| crystal | symmetry | case | theory | remark | maximum zone-center phonon frequency (no LO-TO splitting) [cm^-1] |
|---|---|---|---|---|---|
| GaInO4Zn | R3m | +2.4% (0001) biaxial strain | PET-OMat-S (machine-learned potential) | without LO-TO splitting | 599 |
| ordered PbSe0.5Te0.5 | P3m1 | constrained to the Hg2SeTe lattice | DFT (PBE) | without LO-TO splitting | 131 |
| BiRuFe2O6 | R3 | - | PET-OMat-S (machine-learned potential) | not the ground state; without LO-TO splitting | 518 |
| Ge2Hf2O10Zr | R3m | - | PET-OMat-S (machine-learned potential) | without LO-TO splitting | 578 |
| ordered HgS0.5Se0.5 | P3m1 | - | Stillinger-Weber (force field) | without LO-TO splitting | 342 |
| HfNiSi | F-43m | -0.75% (001) biaxial strain | PET-OMat-S (machine-learned potential) | without LO-TO splitting | 315 |
| AuLi2P | P63/mmc | +1.2% (0001) biaxial strain | MACE-MPA-0 (machine-learned potential) | without LO-TO splitting | 391 |
| CoPdSi | Amm2 | - | PET-OMat-S (machine-learned potential) | without LO-TO splitting | 426 |
| ordered InP0.6As0.4 | I-4m2 | - | GFN1-xTB (tight binding) | without LO-TO splitting | 349 |
| NaNbO3 | R3m | - | DFT (PBEsol) | without LO-TO splitting | 617 |
| Co2W | Fd-3m | - | EAM (force field) | without LO-TO splitting | 435 |
| CsRbGeBr3I3 | C2 | - | PET-OMAD-S (machine-learned potential) | without LO-TO splitting | 196 |